{"compound": "isolated ZnO(0001) slab of 7 cation planes built from the P6_3mc wurtzite phase", "system": "2×2 cell (36 Å²), OH⁻ on the +P face and H⁺ on the −P face, 2 each, 1 Be-for-Zn substitution(s) in the outermost cation layer at the +P surface", "method": "PBEsol on r2SCAN+rVV10 geometries", "remark": "not checked against measurements", "solution energy (taking up wurtzite BeO and giving off wurtzite ZnO) [eV per Be]": 0.537}
{"compound": "m-ZrO2 (001) slab in vacuum (P21/c, 6 cation layers)", "system": "(2×1) slab cell, clean, 1 Be-for-Zr substitution and 1 V_O per 54 Å² surface unit cell, dopants at the slab centre", "method": "PBEsol on r2SCAN+rVV10 geometries", "remark": "not checked against measurements; the doped film is only metastable", "doping energy per Be atom, wurtzite BeO source and m-ZrO2 sink [eV per Be]": 2.359, "magnitude of the change in the vacuum-level step ΔE_vac due to doping [eV]": 0.25}